{"compound": "Na2ThSb2", "space_group": "P-3m1", "method": "r²SCAN", "calculated minimum direct band gap [eV]": 1.47}
{"compound": "CsK2Ag3As2", "space_group": "R-3m", "system": "temperature: 600, bands: hse06, doping: 20", "method": "Boltzmann transport at a constant relaxation time (r²SCAN's bands fitted to HSE06's, with spin-orbit coupling)", "Seebeck coefficient at 600 K and an electron concentration of 10²⁰ cm⁻³ in the constant relaxation time approximation [μV K⁻¹]": -135, "inertial (conductivity) effective mass at 600 K with 10²⁰ electrons/cm³ [mₑ]": 0.39, "Fermi surface complexity factor at 600 K for an electron concentration of 10²⁰ cm⁻³": 1.8, "(S²σ)_max for electron doping (CRTA, τ = 10 fs, T = 600 K) [μW/(cm K²)]": 26.6, "n-type PF_max (best axis, 600 K, τ = 10 fs) [μW/(cm K²)]": 26.6, "ratio of the maximum n-type power factor along the best axis to the worst-axis power factor at the same carrier concentration and 600 K": 1.0}